DFT results

According to PBEsol, t-HfO$_{2}$ (remark: doubtful) has a mean distance to the nearest neighbour of 2.057 Å, a shortest distance from O to its first shell of neighbours of 2.057 Å and a longest distance from O to its first shell of neighbours of 2.057 Å.
According to PBEsol, La$_{2}$PdCuSb$_{4}$ [P$\bar{4}$m2, #115] ((001) plane strained biaxially by +3%, remaining dimensions unchanged) has a mean distance to the nearest neighbour of 2.979 Å, a shortest distance from Cu to its first shell of neighbours of 2.687 Å and a longest distance from Cu to its first shell of neighbours of 2.687 Å.
According to PBE, ordered Sr$_{0.5}$Ba$_{0.5}$Ag$_{2}$O$_{2}$ [C2, #5] (fixed SrAg$_{4}$PbO$_{4}$ cell) has a mean distance to the nearest neighbour of 2.135 Å and a mean distance from the Ba site to its 4 nearest neighbours of 2.564 Å.
According to PBEsol, Bi$_{2}$O$_{2}$Se [I4/mmm, #139] (-2.4% uniaxial deformation along [001], cell otherwise fixed) has a mean distance to the nearest neighbour of 2.491 Å, a shortest distance from Bi to its first shell of neighbours of 2.306 Å and a longest distance from Bi to its first shell of neighbours of 2.306 Å.
At the PBEsol level, TiNb$_{3}$Li$_{4}$ [Im$\bar{3}$m, #229] ((111) plane strained biaxially by -3%, remaining dimensions unchanged) shows a mean distance to the nearest neighbour of 2.609 Å, a shortest distance from Li to its first shell of neighbours of 2.609 Å and a longest distance from Li to its first shell of neighbours of 2.680 Å.
According to r²SCAN, Ta$_{2}$W$_{3}$Ge$_{2}$Si$_{8}$ [Fmm2, #42] ((001) plane strained biaxially by +3%, remaining dimensions unchanged) has a mean distance to the nearest neighbour of 2.640 Å, a shortest distance from Ta to its first shell of neighbours of 2.681 Å and a longest distance from Ta to its first shell of neighbours of 2.749 Å.
At the r²SCAN level, Ti$_{2}$NbTa$_{2}$C$_{5}$ [R3m, #160] (-2.25% uniaxial deformation along [0001], cell otherwise fixed) shows a mean distance to the nearest neighbour of 2.187 Å, a shortest distance from C to its first shell of neighbours of 2.168 Å and a longest distance from C to its first shell of neighbours of 2.221 Å.
At the PBE level, Co$_{3}$Ir [Pmm2, #25] ((001) plane strained biaxially by +3%, remaining dimensions unchanged) shows a mean distance to the nearest neighbour of 2.568 Å, a shortest distance from Co to its first shell of neighbours of 2.549 Å and a longest distance from Co to its first shell of neighbours of 2.688 Å.
According to PBE, InGaAl8As10 [Cm] (+2% biaxial strain in the (100) plane, other dimensions held) has a mean distance to the nearest neighbour of 2.511 Å, a shortest distance from As to its first shell of neighbours of 2.480 Å and a longest distance from As to its first shell of neighbours of 2.674 Å.
At the PBEsol level, Al6P5N [P31m] (+2.4% biaxial strain in the (0001) plane, other dimensions held) shows a mean distance to the nearest neighbour of 2.203 Å, a shortest distance from N to its first shell of neighbours of 1.952 Å and a longest distance from N to its first shell of neighbours of 1.987 Å.
According to PBEsol, ZnTe [P6$_{3}$mc, #186] (+1.5% uniaxial deformation along [11$\bar{2}$0], cell otherwise fixed) has a mean distance to the nearest neighbour of 2.629 Å, a shortest distance from Te to its first shell of neighbours of 2.627 Å and a longest distance from Te to its first shell of neighbours of 2.639 Å.
At the PBEsol level, ZnCl$_{2}$ [Pna2$_{1}$, #33] (-2.4% uniaxial deformation along [010], cell otherwise fixed) shows a mean distance to the nearest neighbour of 2.263 Å, a shortest distance from Zn to its first shell of neighbours of 2.262 Å and a longest distance from Zn to its first shell of neighbours of 2.270 Å.